tetragonal Y2Ir3PdGa4 (P-4m2), neutral Pd on the Ir site (4-fold site), 30 atoms per supercell; mBEEF; electronic DOS in a window of about ±0.4 eV centered on the Fermi energy: 0.546 states/eV per atom
orthorhombic Zr2TiIr2In3 (Amm2), Zr-site Nb, substitution level 1/6; r2SCAN meta-GGA; electronic DOS in a window of about ±0.4 eV centered on the Fermi energy: 0.451 states/eV per atom
Ti2GaN MAX phase; r2SCAN+rVV10; electronic DOS in a window of about ±0.4 eV centered on the Fermi energy: 0.409 states/eV per atom
L12-ordered Fe3Pt; AM05; electronic DOS in a window of about ±0.4 eV centered on the Fermi energy: 1.159 states/eV per atom; DOS spin polarization near E_F: -51.04 %; max. atomic spin moment m_s: 2.698 μB [observed: ordered moment = 2.7 μB (Cu3Au type, for Fe, 4.2 K, atomically ordered)]
tetragonal Ca4MgAg5 (P4/mmm); vdW-DF-C09; electronic DOS in a window of about ±0.4 eV centered on the Fermi energy: 0.557 states/eV per atom
SrHfPt (P4/nmm); HSE06 hybrid DFT; electronic DOS in a window of about ±0.4 eV centered on the Fermi energy: 0.728 states/eV per atom
Ti2Rh (I4/mmm), Sb substituting for Ti, 25% Sb; r2SCAN meta-GGA; electronic DOS in a window of about ±0.4 eV centered on the Fermi energy: 0.672 states/eV per atom
tetragonal IrGa4Al (I4/mcm); r2SCAN meta-GGA; electronic DOS in a window of about ±0.4 eV centered on the Fermi energy: 0.340 states/eV per atom